{"compound": "Ag5Y", "space_group": "C2/m, monoclinic", "method": "r2SCAN", "Y 4d electron count per atom (filled states)": 2.2, "Y 4d-band center vs. E_F (occupied states) [eV]": -2.51, "Ag 4d electron count per atom (filled states)": 9.8, "Ag 4d-band center vs. E_F (occupied states) [eV]": -4.97}
{"compound": "CsMnSe2", "space_group": "Immm", "method": "r2SCAN+rVV10", "atomic volume [Å³ per atom]": 32.3}